DFT results

## single Al atom adsorbed on the bcc Mo(100) surface in each periodic cell, 159 Å² surface cell
LAK + Boltzmann transport results
remark: the same calculation in r2SCAN missed its lab check; the bare face reconstructs in this cell
1 − p, with p the Fuchs specularity parameter (0 for specular reflection): 0.750
slope of film resistivity versus inverse thickness per surface, thick-film limit: 10.09 μΩ cm nm
diffuse scattering cross section per defect: 18.6 Å²
Δ(ρt) relative to the clean surface, per defect per nm²: 2.51 μΩ cm nm

## Al-terminated C15 Al2Sc(111) with a flat, clean surface, cut with its top layer 1.64 Å above the next (Sc) layer, primitive surface cell
PBEsol + Boltzmann transport results
remark: the same calculation in r2SCAN missed its lab check on pure metals
1 − p, with p the Fuchs specularity parameter (0 for specular reflection): 0.498
slope of film resistivity versus inverse thickness per surface, thick-film limit: 13.28 μΩ cm nm
unrelaxed 1 − p, with p the Fuchs specularity parameter (0 for specular reflection): 0.493
resistivity increase due to surface scattering times film thickness, per surface, for thick films with specularity set to zero: 26.65 μΩ cm nm

## Al-terminated θ-CuAl2(001) with one adsorbed H atom per cell, 144 Å² surface cell
r2SCAN + Boltzmann transport results
remark: this method missed its lab check on pure metals
1 − p, with p the Fuchs specularity parameter (0 for specular reflection): 0.224
slope of film resistivity versus inverse thickness per surface, thick-film limit: 4.45 μΩ cm nm
diffuse scattering cross section per defect: 6.3 Å²
Δ(ρt) relative to the clean surface, per defect per nm²: 1.25 μΩ cm nm

## Cl-adsorbed fcc Rh(110), 1 Cl atom per simulation cell, 123 Å² surface cell
PBEsol + Boltzmann transport results
remark: the same calculation in r2SCAN missed its lab check
1 − p, with p the Fuchs specularity parameter (0 for specular reflection): 0.558
dρ/d(1/t) per surface in the thick-film limit, averaged over transport directions: 3.34 μΩ cm nm
(ρ − ρ_bulk)·d per surface of a thick film, current parallel to [1-10]: 2.54 μΩ cm nm
(ρ − ρ_bulk)·d per surface of a thick film, current parallel to [001]: 4.14 μΩ cm nm
diffuse scattering cross section per defect: 9.4 Å²
Δ(ρt) relative to the clean surface, per defect per nm²: 0.57 μΩ cm nm

## CsCl-type OsAl(110) with one Cl adatom per surface cell, 102 Å² surface cell
PBEsol + spin-orbit coupling + Boltzmann transport results
remark: the same calculation in r2SCAN missed its lab check on pure metals; the bare face reconstructs in this cell
1 − p, with p the Fuchs specularity parameter (0 for specular reflection): 0.606
dρ/d(1/t) per surface in the thick-film limit, averaged over transport directions: 7.04 μΩ cm nm
(ρ − ρ_bulk)·d per surface of a thick film, current parallel to [001]: 4.86 μΩ cm nm
(ρ − ρ_bulk)·d per surface of a thick film, current parallel to [1-10]: 9.21 μΩ cm nm
diffuse scattering cross section per defect: 13.4 Å²
Δ(ρt) relative to the clean surface, per defect per nm²: 1.56 μΩ cm nm

## Si-terminated fluorite CoSi2(111) with one surface Si vacancy per cell, cut with its top layer 0.77 Å above the next (Co) layer, 147 Å² surface cell
LAK + Boltzmann transport results
remark: the same calculation in r2SCAN missed its lab check on pure metals
1 − p, with p the Fuchs specularity parameter (0 for specular reflection): 0.687
slope of film resistivity versus inverse thickness per surface, thick-film limit: 13.09 μΩ cm nm
diffuse scattering cross section per defect: 57.1 Å²
Δ(ρt) relative to the clean surface, per defect per nm²: 10.88 μΩ cm nm

## MnP-type PtSi(010) roughened by a half-monolayer strip of its own atoms between two straight steps, steps about 11.9 Å apart, 134 Å² surface cell
r2SCAN + Boltzmann transport results
remark: this method missed its lab check on pure metals
1 − p, with p the Fuchs specularity parameter (0 for specular reflection): 0.675
dρ/d(1/t) per surface in the thick-film limit, averaged over transport directions: 19.66 μΩ cm nm
excess resistivity–thickness product per surface in the thick-film limit, with current along the [100] step edges: 15.76 μΩ cm nm
Δρ·d per surface (thick-film limit, current along [001], across the steps): 23.62 μΩ cm nm

## IrAl(110) surface, CsCl prototype, beneath a thin TaN film quenched from the melt, layer of 43 atoms per nm², mean of 2 samples, 101 Å² surface cell
PBEsol + spin-orbit coupling + Boltzmann transport results
remark: the same calculation in r2SCAN missed its lab check on pure metals; a learned potential made the layer; a wider cell would probably scatter more
1 − p, with p the Fuchs specularity parameter (0 for specular reflection): 0.350
dρ/d(1/t) per surface in the thick-film limit, averaged over transport directions: 15.17 μΩ cm nm
(ρ − ρ_bulk)·d per surface of a thick film, current parallel to [001]: 10.32 μΩ cm nm
(ρ − ρ_bulk)·d per surface of a thick film, current parallel to [1-10]: 19.88 μΩ cm nm

## fcc Rh(111) under a thin melt-quenched Ta layer, layer of 26 atoms per nm², mean of 2 samples, 100 Å² surface cell
LAK + Boltzmann transport results
remark: the same calculation in r2SCAN missed its lab check; a learned potential made the layer; so thin a layer can crystallize, which makes the result depend on the cell; the samples are probably one ordered structure
1 − p, with p the Fuchs specularity parameter (0 for specular reflection): 0.808
slope of film resistivity versus inverse thickness per surface, thick-film limit: 4.18 μΩ cm nm

## (110)-oriented bcc W surface annealed after dosing with 4.4 Cl atoms per nm² at random positions, mean of 2 samples, 114 Å² surface cell
LAK + Boltzmann transport results
remark: the same calculation in r2SCAN missed its lab check
1 − p, with p the Fuchs specularity parameter (0 for specular reflection): 0.412
dρ/d(1/t) per surface in the thick-film limit, averaged over transport directions: 6.73 μΩ cm nm
(ρ − ρ_bulk)·d per surface of a thick film, current parallel to [001]: 8.15 μΩ cm nm
(ρ − ρ_bulk)·d per surface of a thick film, current parallel to [1-10]: 5.30 μΩ cm nm

## C49 TiSi2(110)-Si surface, clean and flat, cut with its top layer 0.40 Å above the next (Si) layer, primitive surface cell
LAK + Boltzmann transport results
remark: the same calculation in r2SCAN missed its lab check on pure metals
1 − p, with p the Fuchs specularity parameter (0 for specular reflection): 0.892
dρ/d(1/t) per surface in the thick-film limit, averaged over transport directions: 51.51 μΩ cm nm
(ρ − ρ_bulk)·d per surface of a thick film, current parallel to [001]: 24.82 μΩ cm nm
(ρ − ρ_bulk)·d per surface of a thick film, current parallel to [1-10]: 78.20 μΩ cm nm
unrelaxed 1 − p, with p the Fuchs specularity parameter (0 for specular reflection): 0.868
resistivity increase due to surface scattering times film thickness, per surface, for thick films with specularity set to zero: 57.72 μΩ cm nm

## flat (010) face of PdSi in the MnP structure, with no adatoms or overlayer, primitive surface cell
r2SCAN + Boltzmann transport results
remark: this method missed its lab check on pure metals
1 − p, with p the Fuchs specularity parameter (0 for specular reflection): 0.465
dρ/d(1/t) per surface in the thick-film limit, averaged over transport directions: 10.68 μΩ cm nm
(ρ − ρ_bulk)·d per surface of a thick film, current parallel to [100]: 8.10 μΩ cm nm
(ρ − ρ_bulk)·d per surface of a thick film, current parallel to [001]: 13.27 μΩ cm nm
unrelaxed 1 − p, with p the Fuchs specularity parameter (0 for specular reflection): 0.456
resistivity increase due to surface scattering times film thickness, per surface, for thick films with specularity set to zero: 22.99 μΩ cm nm